DFT results

amorphous HfO2 on amorphous InGa3Zn2O8, Hf atom (bonded to 6 O at 2.02 to 2.32 Å and 2 F at 2.14 to 2.50 Å; bonded to the added F; 0.2 Å into the amorphous HfO2 from the interface) at an O vacancy with added 2 F (charge 0; 0.2 Å into the amorphous HfO2 from the interface) in a stack / r2SCAN ΔSCF on HSE06 geometries (remark: atoms' shifts narrowly missed their lab check; one small model of the interface; includes a wider rearrangement of the stack; a lower structure may be missing; the frozen core made Hf's shifts 21% too large in test molecules) / Hf 4f core-electron binding energy shift (ΔCEBE), zeroed at the interior average of the amorphous HfO<sub>2</sub> film without the defect: 0.01 eV
orthorhombic Hf0.5Zr0.5O2(100) on amorphous SiO2, Hf atom (bonded to 7 O at 2.02 to 2.50 Å and 1 Cl at 2.52 Å; bonded to the added Cl; 0.7 Å into the orthorhombic Hf0.5Zr0.5O2 from the interface) at an O vacancy with added Cl (charge +1; 0.6 Å into the orthorhombic Hf0.5Zr0.5O2 from the interface) in a stack / r2SCAN ΔSCF on HSE06 geometries (remark: atoms' shifts narrowly missed their lab check; one small model of the interface; the alloy is an ordered stand-in; the frozen core made Hf's shifts 21% too large in test molecules) / Hf 4f core-level shift relative to the same atom in the defect-free structure: 0.61 eV